First-principles data

RPBE//r²SCAN+rVV10 run on amorphous ZrF4 (a-ZrF4), reaction Zr(OCH3)3* + F* + Si(CH3)3(OCH3)(g) → Zr(OCH3)4* + SiF(CH3)3(g) at a top Zr atom (originally bonded to 6 F), 1.39 nm² cell (remark: not checked against measurements; a state may be metastable; one site of one small amorphous model) finished: reaction energy of the ligand uptake step = 0.61 eV
HSE06-D3(BJ)//r²SCAN+rVV10 run on (110) CuCl surface, reaction Cu(NH3)* + NH3(g) → Cu(NH3)2* at a top Cu atom (originally bonded to 3 Cl), 1.60 nm² cell (remark: not checked against measurements; a state is an ion pair, not a neutral adsorbed molecule; the whole slab distorted, so it may not be the real surface) finished: reaction energy of the ligand uptake step = -0.91 eV